DFT results

Zn$_{3}$Hg$_{2}$Te$_{5}$ in I$\bar{4}$m2 / r²SCAN / computed minimum direct energy gap 0.681 eV
La2Cu7AgSi4 in Cm / PET-OMAD-S (machine-learned potential) / v$_{t}$ (polycrystal) 2.686 km s⁻¹ / Debye temperature from elastic constants 358.5 K
gamma-indium monoselenide in R3m, substitutional tantalum on the indium site (Ta$_\text{In}$) (site 2 of 2), 1 in 14 / rVV10 / cell spin magnetic moment 2 Bohr magnetons / highest spin moment of any atom 0.895 Bohr magnetons
Ca3Zn8In3 in C2/m / r²SCAN / a-axis length 13.94 Å / b-axis lattice constant 9.803 Å / lattice parameter c 4.374 Å
FeHf$_{6}$Ge$_{2}$ in P31m, neutral vacancy on the hafnium sublattice (V$_\text{Hf}$) (14-fold site), 27-atom cell / LDA / mean density of states in a window of roughly ±0.4 eV centred on E$_{F}$ 0.911 states/eV per atom
Hg$_{3}$ZnGe$_{2}$Te$_{8}$ in C2 / PET-OMAD-S (machine-learned potential) / arithmetic mean of the Voigt and Reuss shear moduli 16.10 GPa / VRH Young's modulus 41.27 GPa / highest phonon frequency at q = 0 for the cell used in the calculation 224.9 1/cm / formation energy referenced to the I$\bar{4}$ phases of Hg$_{2}$GeTe$_{4}$ and Zn$_{2}$GeTe$_{4}$ 7.642 meV per atom / Poisson's ratio (Hill) 0.282 / polycrystalline longitudinal elastic wave velocity v$_{l}$ 2.749 km s⁻¹
PdPt$_{4}$Fe$_{5}$ in P4/mmm, (101) surface, 10.6 Å film / r²SCAN / work function Φ 4.5 eV
InGeO3 in P-31m, (10-10) surface, 18.5 Å film / r²SCAN / E$_{surf}$ 1.2 J m-2
Cu$_{3}$NiCo in R3m, (11$\bar{2}$0) surface, 7.4 Å film / PBEsol / E$_{surf}$ 2.3 J m-2
Zn$_{4}$Hg$_{2}$S$_{5}$Se in P3m1, neutral sulfur-on-mercury antisite (S$_\text{Hg}$) (site 1 of 2), 36-atom cell / r²SCAN / mean outward NN displacement Δr around the defect -0.021 Å / maximum displacement of a host atom from its unrelaxed position 0.981 Å
CdPb$_{2}$SeTe$_{2}$ in C2/m, (110) surface, 12.5 Å film / HSE06 / mean nearest-neighbor separation 2.825 Å / separation of the film's two opposite outermost atomic planes 11.36 Å / minimum atomic pair distance r$_{min}$ 2.687 Å
BaTeSeS in Pmm2 / r²SCAN / cell volume per atom 30 Å3/atom